Calculated properties

With r2SCAN on HSE06 geometries, we obtain for a La_Zr center in baddeleyite (zirconia) (q = +1, S = 1, approximate C1 symmetry) (remark: a lower, rearranged state exists) a summed spin population Σρ(La) of 0.04 electrons, a summed spin population Σρ(O) of 2.03 electrons and a summed spin population Σρ(Zr) of -0.07 electrons.

With rev-vdW-DF2, we obtain for the sublimation 1/2 Al2(C7H10F6NO2)2(Me)4(s) → AlC9F6H16NO2(g) (C7H10F6NO2 has SMILES COCCNCC([O-])(C(F)(F)F)C(F)(F)F) (molecular solid, space group: P21/c, formula units per primitive cell: 2, packing: hypothetical, from the In analog) (remark: this method missed its lab check on differences between like compounds) a zero-point contribution to ΔH_sub of -7.6 kJ mol⁻¹.

With rev-vdW-DF2//r2SCAN+rVV10, we obtain for the reaction AlCl2* + F* + HCl(g) → AlCl3* + HF(g) at a top Al atom (originally bonded to 3 F and 3 O) on fluorinated α-Al2O3(0001), with 10.2 F per nm² (in a rebuilt form of the surface, 1.37 nm² cell) (remark: not checked against measurements; a state may be metastable; the starting site has a lower form; the surface has many rebuilt forms, and lower ones may exist) a ligand uptake energy (negative = exothermic) of 0.56 eV.

With LAK on r2SCAN geometries, we obtain for an O atom (neighbours Zn at 1.86 Å (which has 3 O), Ga at 1.89 Å (4 O), Zn at 1.95 Å (3 O), Zn at 2.17 Å (3 O); 2.7 Å from the defect) at an O vacancy (charge 0; the missing O was bonded to 1 Ga and 2 Zn; nearest metals Zn at 1.6 Å, Ga at 1.6 Å, Zn at 2.2 Å, Zn at 2.6 Å and Ga at 3.3 Å) in In-Ga-Zn oxide (amorphous, 1:3:6 metal atomic ratio) (remark: such values missed their lab check; a learned potential made the glass) a C_Q(¹⁷O) of 2.50 MHz and an electric-field-gradient (EFG) asymmetry η of 0.88.

With DD-PBE0 on HSE06 geometries, we obtain for an As_N center in wurtzite aluminum nitride (charge +2, spin 1, about Cs symmetry, nucleus: Al with 3 N at 1.84 to 1.86 Å and 1 As at 2.31 Å, 2.31 Å from the atom with the most spin) (remark: the isotropic part lacks core polarization) an a_iso(²⁷Al) of -10.5 MHz and an axial part b of the aluminum-27 hyperfine interaction (A∥ = A_iso + 2b) of 1.31 MHz.

With RPBE, we obtain for WSi2 (I4/mmm) (C11b structure, in shear on (001) along [110], other stresses relaxed) (remark: not checked against measurements) an engineering shear strain γ at the ideal shear strength of 28 %.

Calculations on the Zn_Pd defect 4.5 Å below the Pd(111) surface with BEEF-vdW on rescaled rev-vdW-DF2 geometries (remark: the same calculation in rev-vdW-DF2 missed its lab check on pure metals) yield a substitution energy of Zn for Pd relative to bulk Zn and bulk Pd of -1.49 eV.

With r2SCAN on r2SCAN+rVV10 geometries, we obtain for an N atom (in CH3N; bonded to C, and to 3 Ir of the surface) of the adsorbed product of the step NMe2* → NMe* + CH3* (earlier: NMe2 is adsorbed alone) on adsorbate-free Ir(111) (adsorbed at an areal density of 0.98/nm²) (remark: the product may have lower forms) a Bader charge on N in the ground state of -0.96 e, a N Bader charge (core-hole state, incl. hole charge) of -1.03 e and an adsorbate Bader electron gain in the core-hole state (overstates charge transfer) of 0.98.

Calculations on Mn at the Σ9 symmetric tilt GB in bcc Mo with boundary plane (114) and tilt axis [1-10] (solute in place of Mo, solute density per area 1.19 nm⁻²) with PBEsol + Landauer transport (remark: the same calculation in r2SCAN missed its lab check on pure metals' clean boundaries; what a magnetic solute adds depends strongly on the functional; the functionals differ on the solute's moment; may not be converged; its magnetic state is unsure) yield a RA_doped − RA_clean of -0.017 fΩ m², an areal resistance of 0.822 fΩ m², a mean electron reflection probability of 51.1 % and a Landauer conductance divided by cross-sectional area of 0.6212 ×10¹⁵ S/m².

Calculations on Er incorporated on the In sublattice in cubic InAs (F-43m, no. 216) (in the growth that favours it most, with chemical potentials relative to the elements of -3.56 eV for Er and -0.72 eV for In) with r2SCAN+rVV10 with HSE06 band edges (remark: the guest's 4f shell is frozen; not checked against measurements) yield an E_form at the VBM (q = 0) of 1.62 eV and a defect formation energy at mid-gap of 1.62 eV.

With r2SCAN+rVV10, we obtain for the reaction N-Ti(NMe2)3* + NH3 → N-Ti(NH2)(NMe2)2* + HNMe2 (co-reactant's ligand exchange; following N-H* + Ti(NMe2)4 → N-Ti(NMe2)3* + HNMe2; the grafted Ti is bonded to one NH of the surface) on (0001) surface of β-Si3N4 covered by 6.0 NH2 and 6.0 NH per nm² (lateral cell area of 1.50 nm²) (remark: not checked against measurements; includes a rearrangement after desorption) an energy required to desorb the gaseous product of -0.18 eV.

With r2SCAN + harmonic transition-state theory, we obtain for diffusion of interstitial hydrogen in ruthenium dioxide (P42/mnm) (∥ (001) plane, direction of lowest diffusivity, no quantum tunneling) (remark: not checked against measurements; run without spin, though r2SCAN would give the crystal moments) a log10 of the diffusion coefficient in m²/s at 100 °C of -23.0, a log10 of the diffusion coefficient in m²/s at 400 °C of -15.5, a log10 of the diffusion coefficient in m²/s at 800 °C of -11.9, an activation energy for diffusion from the Arrhenius slope at 400 °C of 1.26 eV and a log10 of the diffusion pre-exponential factor D0 (m²/s) at 400 °C of -6.0.

Calculations on one He atom on free-standing monolayer 1H-WS2 with two S vacancies, one in each face and as close as they can be with rev-vdW-DF2 on r2SCAN+rVV10 geometries (remark: r2SCAN+rVV10 missed its lab check on the few such cases measured; bonds of the sheet break open; partly strain, at r2SCAN+rVV10's lattice constant) yield an energy of the penetration transition state with respect to the free gas of 4.68 eV and an energy barrier Eb for crossing the membrane from the physisorption well of 4.71 eV.

Calculations on Rh-site Sc at the energy barrier top for 1/6[11-2] shear on (111) in rhodium (Fm-3m) with RPBE on r2SCAN geometries (remark: not checked against measurements) yield a segregation energy at the site closest to the fault plane (negative = bound) of -0.117 eV and a ΔE_seg (most favorable site near the fault, negative = segregation favored) of -0.104 eV.

With ωB97M-V/SMD//B3LYP-D4, we obtain for the reaction Si(OH)3-OZr(OH)3 + H2O assisted by H3PO4 (aqueous Si–O cleavage, Zr silicate cluster model) (plus 3 explicit H2O, etchant conc. 1 M, proceeding associatively) (remark: this method missed its lab check; includes the metal's uptake of water; the metal may hold too few waters; forms with a further bridge, which can be much lower, were left out) a Gibbs free energy of the reactant complex relative to the separated reactants at 25 °C of -67.0 kJ mol⁻¹, a Gibbs free energy of the first transition state (Si-O bond formation) relative to the separated reactants at 25 °C of 12.8 kJ mol⁻¹, a Gibbs energy change from the separated reactants to the first intermediate (adduct) at 25 °C of 5.8 kJ mol⁻¹, a relative free energy at 25 °C of the adduct formed as the second intermediate, with the sum of the isolated reactants set to zero of 6.8 kJ mol⁻¹, a ΔG‡ for Si-O bond cleavage via TS3 measured from the separated reactants at 25 °C of 18.8 kJ mol⁻¹ and a G_rel of the product complex (25 °C, reference: infinitely separated reactants) of -67.3 kJ mol⁻¹.

With ωB97M-V//ωB97X-D3(BJ), we obtain for the gas-phase dissociation CF3COOH⁻ → CF3CO⁻ + OH (parent molecule: trifluoroacetic acid) (remark: not checked against measurements; the ion is at best metastable) a ΔE of dissociation at 0 K of 3.03 eV.

With transition-state theory on r2SCAN+rVV10, we obtain for (cyclopentadienyl)tris(dimethylamido)hafnium adsorbed on a full inhibitor layer of isopropanol (bound by iPrOH → C3H7O* + ½ H2; 4.0 per nm²), less one molecule per cell, on bare W(110) (1.48 nm² cell, gas at 10 Pa) (remark: not checked against measurements; with estimated vibrations) a log10 of the fractional coverage of physisorbed or chemisorbed intact molecules in equilibrium with the gas at 250 °C, not counting reactions of -8.8.

With r2SCAN+rVV10, we obtain for wurtzite GaN with Li on 2.08% of the cation sites and Hf on 4.17% of the cation sites (stress-free, one quasi-random Ga45Hf2LiN48 cell) (remark: this method missed its lab check) an ε∞,⊥ of 5.47 and an out-of-plane optical dielectric constant (parallel to c) of 5.65.

With r²SCAN, we obtain for Lu5NiPb3 (P63/mcm) (structure optimized with r2SCAN) a ρλ along the a axis at constant λ of 30.4 ×10⁻¹⁶ Ω m², a ρ₀λ product along c (constant mean free path approximation) of 16.3 ×10⁻¹⁶ Ω m² and a ρ·λ (constant-MFP model, with ρ taken as 3/Tr σ) of 23.6 ×10⁻¹⁶ Ω m².

Calculations on a single H trapped at an O vacancy in amorphous In–Zn–O with an In:Zn cation ratio of 1:2 (mean of 6 sites with 2 In + 2 Zn neighbors, EF = E_CBM, relative to ½O2 and ½H2) with HSE (remark: a learned potential made the glass; not checked against measurements; some of its traps are shallow in r2SCAN, and may ionise in a larger cell) yield an E^f (q = -1) of 4.63 eV.

Calculations on an In atom (bonded to 6 O; 3.02 Å from the defect) at interstitial H (charge -1; as H on metal; nearest metals In at 1.8 Å, In at 2.0 Å, In at 2.9 Å, In at 2.9 Å and In at 3.0 Å) in amorphous InZnO_x (In/Zn = 1/1) with r²SCAN (remark: not checked against measurements; a learned potential made the glass; usually not the lowest form at this charge; without the cell's charged background, about 0.2 eV higher per unit of positive charge; with the core hole its sign may differ) yield an initial-state chemical shift of the In 1s binding energy from its mean in the defect-free film of -0.81 eV and a ΔEB(In 1s, initial state) with respect to the same site in the defect-free cell of 0.03 eV.

Calculations on the reaction HfCl4 → HfCl3* + Cl* (opening one of the surface's Si-O bonds) on a-SiO2 (4.1 Si-CH3/nm²) (slab cell with a surface area of 1.45 nm²) with r2SCAN+rVV10 (remark: this method missed its lab check on barriers; an unconfirmed saddle; may include the release of crowding strain; one patch of a glass that a learned potential made; the slab may have a lower form) yield an ETS − EIS, with the adsorbed state as initial state (IS) of 1.92 eV and an ETS relative to the separated reactants of 0.98 eV.

With r²SCAN, we obtain for wurtzite GaN with Y on 16.7% of the cation sites ((0001) film at +2% biaxial strain, one quasi-random Ga40Y8N48 cell, uniform polarization reversal through the layered hexagonal structure) (remark: the same calculation in r2SCAN+rVV10 missed its lab check; real films switch at far lower fields) an intrinsic coercive field from the maximum slope of the switching path, forward of 31.0 MV/cm and an intrinsic coercive field from max. dE/dP along the path, backward switching of 31.2 MV/cm.

Calculations on an N atom (bonded to 6 Ti at 2.09 to 2.15 Å; 3.0 Å from the defect's centre; 2.1 Å into the electrode from the electrode's outer plane) at an N vacancy (4.2 Å into the electrode from the electrode's outer plane) in a stack of metal-insulator-metal stack (amorphous HfO2, TiN(001) electrodes) with r²SCAN (remark: one small model of the interface; the stack has a lower, rebuilt form) yield a Bader charge on N in the ground state of -1.86 e.

With HSE, we obtain for Pca2₁ ZrO2 with 3.12% Zn on cation sites, compensated by vacancies on 1.56% of O sites (σ = 0, Zr31ZnO63 SQS (one configuration), monodomain, direction 1 = longest axis, direction 3 = +P defined from the fluorite structure) (remark: not checked against measurements) an elastic stiffness constant C11 of 329 GPa, an elastic stiffness constant C22 of 386 GPa, an elastic stiffness constant C33 of 389 GPa, an elastic stiffness constant C23 of 128 GPa, an elastic stiffness constant C13 of 97 GPa and an elastic stiffness constant C12 of 125 GPa.

With LDA, we obtain for a 5-layer stack of WS2 in AbA BcB CaC AcA BaB stacking (bottom-up stacking notation, uppercase anions) (remark: not checked against measurements) an a (constrained to the monolayer lattice constant aML) of 3.131 Å, a ΔV (top vacuum − bottom vacuum) of -78.4 mV and a perpendicular 2D polarization P⊥ (positive from bottom to top) of -0.694 pC/m.

With r²SCAN, we obtain for the V_Al–O complex in Mo3Al (Pm-3n) (nearest neighbors of O: 4 Mo) (remark: rough, from a coarse k-mesh) an Ω_rel of -0.7 Å³.

Calculations on AlH(CH3)2Cl(a) → Al(CH3)2Cl(a) + H(a) on Al3Sc(111)-Al/Sc with optB88-vdW//rev-vdW-DF2 (remark: this method puts whole depositions too far uphill) yield a ΔE_rxn (species adsorbed separately) of -0.20 eV.

Calculations on the gas-phase ligand exchange BCl3 + Al(CH3)3 → BCl2CH3 + Al(CH3)2Cl with transition-state theory with Eckart tunneling on PW6B95-D3(BJ)//ωB97X-D3(BJ) (remark: not checked against measurements; overstated, as the saddle lies below the reactants) yield a log10 k_HPL at 100 °C (k in cm³/molecule/s) of -15.1, a log10 k_HPL at 200 °C (k in cm³/molecule/s) of -15.0, a log10 k_HPL at 300 °C (k in cm³/molecule/s) of -14.8 and a log10 k_HPL at 400 °C (k in cm³/molecule/s) of -14.7.

With ωB97M-V//ωB97X-D3(BJ), we obtain for the dissociation of gaseous Fe(C6H6) into Fe and C6H6 (remark: not checked against measurements; unsure, as CCSD(T) disagrees; spin-contaminated) a BDE(0 K) of 0.29 eV.

Calculations on ruthenium (P63/mmc) ((0001)[1-100] shear at a constant hydrostatic pressure of 8 GPa, other stress components relaxed, stress and strain relative to the hydrostatic state) with r²SCAN yield a τ_true at shear strain γ = 17.5% of 11.0 GPa.

Calculations on the reaction SnClI(g) → SnI(g) + Cl(g) with ωB97M-V//ωB97X-D3(BJ) (remark: not checked against measurements) yield a BDE(0 K) of 3.81 eV.